{"compound": "(0001)-oriented InCu3O2 surface", "space_group": "R-3m, No. 166", "system": "9.7 Å thin film", "method": "DFT (PBEsol)", "density of electronic states g(E) within roughly 0.2 eV on either side of the Fermi level [states/eV per atom]": 0.054}
{"compound": "KInTe2", "space_group": "I4/mcm, No. 140", "system": "Cd at the In position, 1/8 substitution", "method": "DFT (PBEsol)", "substitution energy E_sub [eV]": 0.85}
{"compound": "(11-20)-oriented PbCdSSe surface", "space_group": "P3m1, No. 156", "system": "6.1 Å thin film", "method": "PET-MAD-S 1.6 (machine-learned potential)", "surface energy σ [J/m2]": 0.37}
{"compound": "ordered TiSi0.5Ge0.5", "space_group": "C2/m, No. 12", "system": "As at the Si position, 12.5% As substitution", "method": "r2SCAN meta-GGA", "remark": "doubtful: this method may have relaxed the cell to another structure than the given one", "density of electronic states g(E) within roughly 0.4 eV on either side of the Fermi level [states/eV per atom]": 0.531}
{"compound": "(110)-oriented zinc-blende AlP surface", "space_group": "F-43m, No. 216", "system": "7.7 Å thin film", "method": "r2SCAN+D3(BJ)", "electron affinity χ [eV]": 4.33}
{"compound": "ZrSnSe4", "space_group": "P2/m", "method": "PBE+D3(BJ)", "a [angstrom]": 5.965, "cell length b [angstrom]": 3.764, "length of lattice vector c [angstrom]": 6.697, "mass density [g/cc]": 5.810, "⟨d_NN⟩ [angstrom]": 2.694, "cell angle beta (conventional cell) [°]": 92.16}
{"compound": "Cd6S5Se", "space_group": "P3m1, No. 156", "system": "Ag at the Cd position (site 3 of 6), 16.7% Ag substitution", "method": "DFT-LDA", "remark": "doubtful", "cell spin magnetic moment [Bohr magnetons]": 0.142, "maximum local spin moment [Bohr magnetons]": 0.051}
{"compound": "ordered Mg0.5Zn0.5O", "space_group": "R-3m, No. 166", "system": "Ag at the Zn position, 1/7 substitution", "method": "revPBE", "cell spin magnetic moment [Bohr magnetons]": 1, "maximum local spin moment [Bohr magnetons]": 0.400}